We ran PBE on hexagonal diamond elemental tin (P6<sub>3</sub>/mmc) (remark: doubtful) and found that its density of states N(E) averaged over approximately E<sub>F</sub> ± 0.2 eV is 0.042 states/eV per atom.
When IrMn (P4/mmm) is calculated with PBEsol, the density of states N(E) averaged over approximately E<sub>F</sub> ± 0.2 eV is 0.960 states/eV per atom, the Fermi velocity averaged over the Fermi surface is 4.957 10⁵ m/s and the spin polarization around the Fermi energy is 12.79 %.
When the (111) surface plane of Ag (metallic silver) (Fm-3m) (7.2 Å thick) is calculated with r2SCAN+rVV10 (remark: doubtful), the density of states N(E) averaged over approximately E<sub>F</sub> ± 0.2 eV is 0.292 states/eV per atom.
When the (010) OsPtO<sub>4</sub> surface (Cmmm) (6.4 Å thick) is calculated with PBE, the density of states N(E) averaged over approximately E<sub>F</sub> ± 0.2 eV is 0.523 states/eV per atom.
We ran PBEsol on a (001)-oriented film of TiCu (~12 Å thick) and found that its density of states N(E) averaged over approximately E<sub>F</sub> ± 0.2 eV is 1.166 states/eV per atom.
We ran PBEsol on the (10-11) surface of Pt3Pd2 (R-3m) (7.1 Å film) and found that its density of states N(E) averaged over approximately E<sub>F</sub> ± 0.2 eV is 1.814 states/eV per atom.
When the (11-20) Ru<sub>2</sub>Ni surface (P-3m1) (5.3 Å thick) is calculated with PBEsol, the density of states N(E) averaged over approximately E<sub>F</sub> ± 0.2 eV is 1.435 states/eV per atom.
We ran PBE on the (001) surface of CuAl5 (P2/m) (20.0 Å film) and found that its density of states N(E) averaged over approximately E<sub>F</sub> ± 0.2 eV is 0.373 states/eV per atom.
We ran PBE on B27-titanium monoboride and found that its density of states N(E) averaged over approximately E<sub>F</sub> ± 0.2 eV is 0.509 states/eV per atom.
When TiTaSiGe (Cm) is calculated with optB86b-vdW, the density of states N(E) averaged over approximately E<sub>F</sub> ± 0.2 eV is 0.492 states/eV per atom and the Fermi velocity averaged over the Fermi surface is 4.466 10⁵ m/s.
When the (0001) surface of Au2Cu (P-3m1) (19.8 Å film) is calculated with PBEsol (remark: doubtful: the k-mesh, or the interpolation on it, may be too coarse), the density of states N(E) averaged over approximately E<sub>F</sub> ± 0.2 eV is 0.292 states/eV per atom.
We ran r²SCAN on the (10-10) surface of YTaC2 (R-3m) (4.7 Å film) and found that its density of states N(E) averaged over approximately E<sub>F</sub> ± 0.2 eV is 0.806 states/eV per atom.
When the (100) LaNi<sub>2</sub>SnSi surface (I4mm) (4.3 Å thick) is calculated with PBEsol, the density of states N(E) averaged over approximately E<sub>F</sub> ± 0.2 eV is 0.690 states/eV per atom.
We ran LDA on the (110) Heusler MnNi<sub>2</sub>Sb surface (Fm-3m) (6.3 Å thick) and found that its density of states N(E) averaged over approximately E<sub>F</sub> ± 0.2 eV is 0.709 states/eV per atom, its spin polarization around the Fermi energy is -15.89 % and its maximum local spin moment is 4.129 Bohr magnetons.
We ran LDA on a sheet of Hf2SSe2Te (Pm) (2 layers) (remark: doubtful) and found that its density of states N(E) averaged over approximately E<sub>F</sub> ± 0.2 eV is 0.116 states/eV per atom.
We ran WC on CoFe (Cmmm) and found that its density of states N(E) averaged over approximately E<sub>F</sub> ± 0.2 eV is 0.985 states/eV per atom, its Fermi velocity averaged over the Fermi surface is 3.547 10⁵ m/s, its spin polarization around the Fermi energy is -61.58 % and its maximum local spin moment is 2.464 Bohr magnetons. Measurements on CoFe (Pm-3m) find an ordered moment of 2.9 μB (for Fe, ordered alloy, neutron diffraction and magnetometer).
When NbTiN<sub>2</sub> (P3m1) is calculated with r²SCAN, the density of states N(E) averaged over approximately E<sub>F</sub> ± 0.2 eV is 0.686 states/eV per atom and the Fermi velocity averaged over the Fermi surface is 2.888 10⁵ m/s.
When the (111) L12 Ag<sub>3</sub>Au surface (4.7 Å thick) is calculated with PBE (remark: doubtful), the density of states N(E) averaged over approximately E<sub>F</sub> ± 0.2 eV is 0.272 states/eV per atom.
We ran PBEsol on a (001)-oriented film of TiGe<sub>2</sub> (titanium digermanide) (thickness ≈ 11 Å, Nb substituted for the outermost Ti) and found that its density of states N(E) averaged over approximately E<sub>F</sub> ± 0.2 eV is 0.832 states/eV per atom.
We ran PBEsol on FeIrAl<sub>2</sub> (Fm-3m) and found that its density of states N(E) averaged over approximately E<sub>F</sub> ± 0.2 eV is 0.653 states/eV per atom, its Fermi velocity averaged over the Fermi surface is 3.938 10⁵ m/s, its spin polarization around the Fermi energy is -25.17 % and its maximum local spin moment is 0.207 Bohr magnetons.
We ran PBEsol on rutile VO2 (P42/mnm) and found that its density of states N(E) averaged over approximately E<sub>F</sub> ± 0.2 eV is 0.502 states/eV per atom, its spin polarization around the Fermi energy is 82.17 % and its maximum local spin moment is 0.794 Bohr magnetons.
When the (10-10) Hf<sub>2</sub>CO surface (R-3m) (3.7 Å thick) is calculated with PBEsol, the density of states N(E) averaged over approximately E<sub>F</sub> ± 0.2 eV is 0.647 states/eV per atom.
When the (111) surface plane of Al (aluminium) (Fm-3m) (20.9 Å thick) is calculated with LDA, the density of states N(E) averaged over approximately E<sub>F</sub> ± 0.2 eV is 0.364 states/eV per atom.
When ZrTaNb2N4 (P3m1) is calculated with PBEsol, the density of states N(E) averaged over approximately E<sub>F</sub> ± 0.2 eV is 0.204 states/eV per atom, the arithmetic mean of the Voigt and Reuss shear moduli is 200.7 GPa, the Young's modulus E in the Hill approximation is 499.3 GPa, the single-crystal elastic constant C11 is 604.4 GPa, the single-crystal elastic constant C12 is 199.2 GPa and the single-crystal elastic constant C13 is 166.3 GPa.